Simulation summary

With DFT-r2SCAN, we obtain for Tl2AcMnO6 (P1) a density-of-states mass of conduction electrons of 0.47 m_e, a conduction-band effective DOS at 300 K of 8e+18 cm^-3, an energy separation to the next conduction band of the same spin of 1.22 eV, an effective mass of a hole (m*_h) of 7.8 m_e, a hole density-of-states effective mass of 7.2 m_e and a valence band effective density of states N_v at 300 K of 4.9e+20 cm^-3.